Calculated properties

HSE06 gives the vacancy-Mg pair (V_C–Mg_Si) in 4H-CSi (in its lowest form at each charge) (remark: not checked against measurements) a ΔV_rel (q = +1, EF = EV) of 4.1 Å^3, a relaxation volume of the defect with charge +1, electron chemical potential at the CBM of 4.5 Å^3, a slope of defect formation energy vs. (001) biaxial tensile strain, charge state +1, Fermi level at VBM of -112 meV/%, a strain derivative of the defect formation energy for uniaxial stress along [100] (tensile strain positive), charge state +1, EF at the VBM, minimum over defect orientations of -61 meV/% and a maximum strain derivative of the defect formation energy over orientations, uniaxial tension along [100], charge state +1, Fermi level at the VBM of -11 meV/%.

r2SCAN + harmonic transition-state theory gives oxygen vacancy near the a-HfO2/a-SiO2 interface (model 2) (1.2 Å into the amorphous SiO2 from interface 1, total charge 0, reaction: Si-Si + HF → Si-F + H-Si) (remark: one path at one site in one model; an end point may not be fully relaxed; may include a change elsewhere in the stack; the products have a lower arrangement; only H's modes are counted; no tunnelling; not checked against measurements) a H/D KIE for the reverse step at 125 °C of 2.6 and a H/D KIE for the reverse step at 400 °C of 1.9.

r2SCAN predicts that an O atom (bonded to 3 Ga; 2.73 Å from the defect) at an O vacancy holding one H (charge +1; as H on metal; the missing O was bonded to 3 Ga; nearest metals Ga at 1.7 Å, Ga at 2.1 Å, Ga at 3.0 Å, Ga at 3.0 Å and Zn at 3.1 Å) in amorphous Ga-Zn oxide (Ga:Zn = 2:1) (remark: such values missed their lab check; a learned potential made the glass) has a ¹⁷O NMR quadrupolar coupling parameter C_Q of 5.75 MHz and an electric field gradient asymmetry parameter of 0.18.

r2SCAN+rVV10 gives the band of the bend of CH bonded to two C and Ir (mixed with the Si-O stretch of OH bonded to Si; the 3rd highest in wavenumber of 5 such; one mode per cell) at the reacting site after the step O-H* + Ir(MeCp)(chd) → O-Ir(chd)* + MeCpH (chd = 1,3-cyclohexadiene) on α-cristobalite SiO2(101) with 4.9 single silanols per nm² (1.6 nm² cell) (remark: not checked against measurements; the product may have lower forms) an IR intensity per cell with the field normal to the surface of 69 km/mol.

ωB97M-V//ωB97X-D3(BJ) predicts that the post-reaction complex for the gas-phase ligand metathesis Mo(C2H5)Cl3 + Zn(C2H5)2 → Mo(C2H5)2Cl2 + Zn(C2H5)Cl (triplet) (remark: not checked against measurements) has a ΔH(298 K) relative to separated reactants of -133.8 kJ mol⁻¹.

r2SCAN on HSE06 geometries gives C on O's site next to Ca on Al's site in alpha-Al2O3 (R-3c) (charge 0, spin 1/2, about C1 symmetry, nucleus: C with 1 O at 1.51 Å, 3 Al at 1.91 to 2.14 Å and 1 Ca at 2.31 Å, part of the defect and with the most spin) (remark: this charge is never the stable one) a local spin population from Voronoi analysis of 0.631 electrons.

HSE06 predicts that Au at the Ga position in α-GaN (charge -1, spin 1/2, about C3v symmetry, nucleus: Au with 4 N at 2.15 to 2.22 Å, part of the defect and with the most spin) (remark: transition-metal guests' couplings missed their lab check; the orbital term is left out, and may be large) has a ¹⁹⁷Au hyperfine A-tensor eigenvalue closest to zero of -63.1 MHz, an intermediate-magnitude principal value of the ¹⁹⁷Au hyperfine tensor of -143 MHz, a largest-magnitude principal value of the ¹⁹⁷Au hyperfine tensor of -143 MHz and a core-polarisation part of the ¹⁹⁷Au Fermi-contact coupling of -61.0 MHz.

r2SCAN+rVV10 gives a surface N atom (bonded to 2 H and Hf, and to Cl of the adsorbate; 0.5 Å above the adsorbate-free surface's top heavy atom) beside intact adsorbed Cl2 on aminated monoclinic HfO2(001), with 3.8 bridging NH2 and 3.8 bridging OH per nm² (coverage 0.95 per nm²) (remark: the surface is metastable, as it has a lower form; at best metastable, as a reacted form is lower; a bond of the surface opens) a bond length d(N-H) of 1.01 Å, a bond length d(N-Hf) of 2.26 Å and a N–Cl bond length to the adsorbate of 2.09 Å.

PBEsol on HSE06 geometries gives Ca on Al's site next to Ga on Al's site in wurtzite AlN (P63mc) (charge 0, spin 1/2, about C1 symmetry, nucleus: Al with 4 N at 1.86 to 1.90 Å, 1.9 Å from the atom with the most spin) (remark: the isotropic part lacks core polarization) a ²⁷Al isotropic hyperfine coupling constant of -19.1 MHz and an axial part b of the aluminum-27 hyperfine interaction (A∥ = A_iso + 2b) of 0.48 MHz.

binary-encounter-Bethe (BEB) theory on G0W0 levels//ωB97X-D3(BJ) gives gaseous InBrI (name: bromoiodoindium) (remark: not checked against measurements) a total cross section for ionization by electron impact at 70 eV of 14.2 Å², a total cross section for ionization by electron impact at 100 eV of 13.2 Å², a total cross section for ionization by electron impact at 200 eV of 9.98 Å², a total cross section for ionization by electron impact at 500 eV of 5.75 Å² and a total cross section for ionization by electron impact at 1000 eV of 3.47 Å².

r2SCAN+rVV10 predicts that the reaction Sn(NMe2)4 → Sn(NMe2)3* + NMe2* (dissociative adsorption) on bare Si(100), with buckled dimers (p(2×2)) (1.18 nm² cell) (remark: its k-points omit Γ, so the gap may be too wide) has a vacuum-aligned highest occupied eigenvalue of the initial slab of -5.35 eV and an E_LUMO − E_vac of the slab before reaction of -4.91 eV.

r2SCAN gives the Ti-Mg pair (Ti_Hf–Mg_Hf) in ordered Hf0.5Zr0.5O2 (Pc) (polar orthorhombic phase, Hf and Zr in alternate (001) planes, charge 0, atom: O with 1 O at 1.50 Å, 1 Mg at 2.03 Å and 2 Zr at 2.34 to 2.36 Å, 2.0 Å from the defect) a ground-state q_Bader(O) of -0.74 e and a Bader charge difference Δq of O (defective minus pristine crystal) of 0.60 e.

rev-vdW-DF2 gives gaseous Ca(C13H25N2)2 (C13H25N2 has SMILES CC(=CC(C)=NC(C)(C)C)[N-]C(C)(C)C) (from the crystal with space group P21/c, 4 formula units per primitive cell, hypothetical packing copied from the Sr analogue) a dipole moment μ of 0.23 D, an average Ca-N bond distance of 2.341 Å and an average Ca-C bond distance of 2.848 Å.

r2SCAN-D4/SMD//B3LYP-D4 predicts that the reaction of the HF2⁻ anion with SiF3–OSiH3 (model compound for SiO2) that cleaves the Si–O linkage in water (1 further explicit water, etchant at 1 mol/L, associative path) (remark: this method missed its lab check; no saddle was found, so a constrained structure stands in for it; with so few waters the separated reactants lie too high, so the etchant seems too reactive) has a ΔG at 25 °C from the separated reactants to the first transition state (Si–F bond formation with hydrogen transfer) of 24.3 kJ mol⁻¹.

rev-vdW-DF2 gives IrF6 adsorbed on CO-precovered Ir(211) with 7.3 CO per nm² (1.09 nm² cell) (remark: the layer has a lower arrangement that the search missed) a minimum adsorbate–surface F–Ir distance of 2.12 Å and a longest Ir-F bond length in the adsorbate of 2.02 Å.

DD-RSH-CAM predicts that Pd at the Bi position in rhombohedral Bi2Te3 (remark: spin-orbit coupling matters here, and is left out; less sure for a partly filled d or f shell; a charge may not be stable; this method missed its lab check) has an E(2-/3-) - E_VBM of 0.57 eV and an E_CBM - E(2-/3-) of 0.12 eV.

r2SCAN on HSE06 geometries predicts that the F-F pair (F_O–F_O) in α-quartz GeO2 (P3121) (charge -1, spin 1/2, about C1 symmetry, nucleus: O with 2 Ge at 1.72 to 1.82 Å, 4.06 Å from the atom with the most spin) (remark: this charge is never the stable one) has a ¹⁷O quadrupole coupling constant of -6.28 MHz and a local spin population from Voronoi analysis of 0.072 electrons.

ωB97M-V/SMD//B3LYP-D4 with 12 explicit outer waters and a learned potential's vibrations predicts that the aqueous conversion of [CeO(C2H5NO2)(H2O)5]²⁺ (pentagonal bipyramidal, singlet, ligand bound by 1 carboxyl O, protonated at amine N) to [CeO(C2H5NO2)(H2O)4]²⁺ (pentagonal bipyramidal, singlet, ligand bound by 2 carboxyl O, protonated at amine N) (balanced by liquid water; ligand, in any protonation state: glycinate) (remark: not checked against measurements; unsure by about 10 kJ/mol; a species may have a lower form) has a standard ΔG at 25 °C of 10.0 kJ mol⁻¹.

r2SCAN gives Zn_Hf near the a-HfO2/a-InGaZnO4 interface (2.6 Å into the amorphous HfO2 from interface 2, at a site bonded to 6 O, Fermi level at the VBM of amorphous InGaZnO4, against hcp Zn and hcp Hf) (remark: one site in one model; not checked against measurements) an E^f (q = -1) of 10.16 eV and an E^f (q = -2) of 10.87 eV.

r2SCAN gives a Zn atom (bonded to 4 O at 1.93 to 2.09 Å) in amorphous Ga-Zn-O with Ga:Zn = 1:2 (defect-free, quenched sample 5) (remark: such values missed their lab check; a learned potential made the glass) a ⁶⁷Zn C_Q of -23.3 MHz and an electric field gradient asymmetry parameter of 0.47.

ωB97M-V/C-PCM//B3LYP-D4 gives the oxidation of the germanium model compound Ge(OH)2F–GeH3 at its Ge–Ge bond by the HO2⁻ anion in water (3 further explicit waters, etchant at 1 mol/L, multistep oxidation) (remark: this method missed its lab check) a reactant-complex free energy at 25 °C, referenced to the free reactants of -10.2 kJ mol⁻¹, a ΔG of TS1 for Ge-O bond formation at 25 °C with respect to the separate reactants of -2.0 kJ mol⁻¹, a ΔG(separated reactants → intermediate adduct) at 25 °C of -41.1 kJ mol⁻¹ and a Gibbs energy ΔG of the post-reactive complex relative to the reactants at infinite separation (25 °C) of -416.7 kJ mol⁻¹.

r2SCAN gives O2Zr (P21/c) (baddeleyite structure, axes a < b < c, β = 99°, in tension along [010], other stresses relaxed) a d(Zr–O) of the most stretched bond at tensile strain ε = 10% of 2.449 Å, a d(Zr–O) of the most stretched bond at tensile strain ε = 11.2% of 2.537 Å, a d(Zr–O) of the most stretched bond at tensile strain ε = 11.6% of 2.569 Å and a d(Zr–O) of the most stretched bond at tensile strain ε = 11.9% of 2.637 Å.

PBEsol gives C diffusion along the coincidence interface of Rh(111) with N-terminated wurtzite AlN(000-1) (matched at 4:3 surface cells, rotated by 30°, AlN strained by -0.1% and -0.1%) (remark: the same calculation in r2SCAN missed its lab check; an idealized interface) an Ea along [-101], with any defect formation energy included of 1.40 eV, an Ea along [1-21], with any defect formation energy included of 1.40 eV, a minimum activation energy over directions, referenced to bulk diffusion of -0.42 eV and a difference between grain-boundary and bulk activation energies plus segregation energy (lowest-barrier direction) of -0.69 eV.

r2SCAN+rVV10 gives one Ar atom in HfAl2O5 with an amorphous structure (at one cell's bottleneck, centred 1.09 Å from the nearest atom of the undisturbed glass, closest contact Ar to O 2.43 Å) (remark: not checked against measurements; a learned potential made the glass; bonds of the glass change; one of the path's saddles is unconfirmed, so the barrier may be too low) an energy barrier for permeation from the gas phase to the highest saddle point on the most favourable path through the glass of 5.52 eV, a percolation barrier for diffusion through the glass, measured from the deepest site of 3.69 eV and a ΔE_ZPE for the barrier to permeation of 0.03 eV.

harmonic transition-state theory on optB88-vdW//rev-vdW-DF2 gives the reaction CH3CH2I* → CH3CHI* + H* on Rh(111) precovered with 1.9 (MeCp) per nm² (1.57 nm² cell) (remark: the same calculation in rev-vdW-DF2 missed its lab check on clean surfaces' barriers; any barrier to entering the layer is left out; only an estimate, as no saddle converged; further bonds break past the saddle) a log10 γ (reaction probability per gas-phase collision with the surface, no blocking by the layer, 300 °C) of 0.0.

ωB97M-V/SMD//B3LYP-D4 with no outer waters predicts that [La(H2PO4)2(H2O)7]⁺(aq) (tricapped trigonal prismatic, singlet, ligand bound by 2 phosphoryl O, protonated at phosphoryl O ×4; ligand, in any protonation state: phosphate) has a minimum La–O(phosphoryl) Wiberg bond order of 0.32, a greatest La–phosphoryl O bond order (Wiberg) to the ligand of 0.34, a min. La–O(aqua) Wiberg bond order (WBO) of 0.19 and a highest Wiberg bond index (WBI) between La and a coordinated water molecule of 0.25.

PBE0-D3(BJ) on r2SCAN+rVV10 geometries gives the reaction Si-N + HBr → Si-Br + H-N of one molecule with one Si-N bond in amorphous SiOCN with 11% H (modelled as Si40O40N18C10H14) (mean over 3 typical bonds) (remark: the same calculation in r2SCAN+rVV10 missed its lab check on reaction energies; the glass is a bond-switching model; many such bonds gave no path; at some sites the attacked bond doesn't fully break) a ΔE_rxn (vs. free molecule + empty glass, negative = favourable) of 0.68 eV.

DD-RSH-CAM predicts that a Pt interstitial in ferroelectric LiO3Ta (remark: a lower state may be missing; spin-orbit coupling matters here, and is left out; less sure for a partly filled d or f shell; a charge may not be stable; this method missed its lab check) has an acceptor ionization energy (0/-) of 5.70 eV, an E_CBM - E(0/-) of 0.84 eV, an E(-/2-) - E_VBM of 5.90 eV and an E_CBM - E(-/2-) of 0.64 eV.

dielectric-dependent range-separated hybrid r2SCAN gives antimony atom replacing sulfur in a free-standing 1T-ZrS2 monolayer (remark: such values missed their lab check) an acceptor ionization energy (0/-) of 1.77 eV, an E_CBM - E(0/-) of 1.09 eV and an ε(0/-1) − E_vac of -5.74 eV.

transition-state theory on rev-vdW-DF2 with r2SCAN+rVV10's prefactor gives a single Ga adatom on the bare anatase TiO2(101) surface (remark: the same calculation in r2SCAN+rVV10 missed its lab check on barriers) a single-path hopping rate in the most favorable direction at 25 °C of 7.4e+07 s⁻¹, a single-path hopping rate in the most favorable direction at 100 °C of 6.3e+08 s⁻¹, a single-path hopping rate in the most favorable direction at 250 °C of 7.3e+09 s⁻¹ and a single-path hopping rate in the most favorable direction at 400 °C of 2.8e+10 s⁻¹.

r2SCAN+rVV10 gives Pca2₁ Hf0.5Zr0.5O2 with Y on 3.12% and P on 3.12% of the cation sites (stress-free, one quasi-random Hf15Zr15YPO64 cell) (remark: not checked against measurements) a B_VRH of 205 GPa and a VRH shear modulus of 102 GPa.

r2SCAN molecular dynamics gives the recoil ejection of RuCl from the surface of initially bare Ru(0001), then modified (added Cl: 1.3 per nm²) (kick along the outward normal to the group fragment of 1 Ru and 1 Cl as a whole with ligands that it shared with its neighbours, which has 9 Ru-Ru and 2 Cl-Ru bonds to the surface and whose Ru lies 1.95 Å below the highest atom, 0.76 nm² cell at 0 K, one trajectory after a recoil of 8.844 eV) a kinetic energy of the fragment of 1 Ru and 1 Cl along the normal (at 169.09 fs) of 0.60 eV and a kinetic energy of the fragment of 1 Ru and 1 Cl along the normal (at 245 fs) of 0.16 eV.